First-principles data

rev-vdW-DF2 gives the (01-12) surface of rhombohedral Sb (space group R-3m) a surface energy of 0.41 J/m².